Within r2SCAN+U, the (001) surface of orthoferrite SmFeO₃ is found to have an E_surf of 1.46 J/m2.

The (101̄1) surface of rhombohedral In₃SbO₆ [R3̄] was studied in DFT (r2SCAN) (remark: may be polar), where its E_surf equals 0.43 J/m2.

The (121) surface of orthorhombic Ta₇Re₄B₄ [Immm] was studied in DFT (r2SCAN), where its E_surf equals 3.39 J/m2.

Within DFT (PBEsol), the (112̄0) surface of rhombohedral MgSi₁₀C₁₀ [R3m] is found to have an E_surf of 3.02 J/m2.

Within DFT (r2SCAN), the (100) surface of cubic BaMo₂O₇ [Pa3̄] is found to have an E_surf of 0.19 J/m2.

Within DFT (r2SCAN), the (101̄1) surface of trigonal RbAuZn [P3̄m1] is found to have an E_surf of 0.44 J/m2.

Within DFT (r2SCAN), the (001) surface of tetragonal CsAu₂Zn₂ [I4/mmm] (remark: perhaps lowered by a distortion) is found to have an E_surf of 0.34 J/m2.

The (110) surface of orthorhombic VO₂ [Pbcn] was studied in DFT (r2SCAN), where its E_surf equals 0.74 J/m2.

The (001) surface of monoclinic Mg₅In₆ [C2/m] was studied in DFT (r2SCAN), where its E_surf equals 0.51 J/m2.

The (303̄2) surface of trigonal PbSn₂O₆ [P321] was studied in DFT (r2SCAN), where its E_surf equals 1.34 J/m2.

Within DFT (r2SCAN), the (101) surface of tetragonal CsBaSb [P4/nmm] is found to have an E_surf of 0.26 J/m2.

Within DFT (r2SCAN), the (001) surface of tetragonal Nd₂BiO [P4/nmm] is found to have an E_surf of 0.60 J/m2.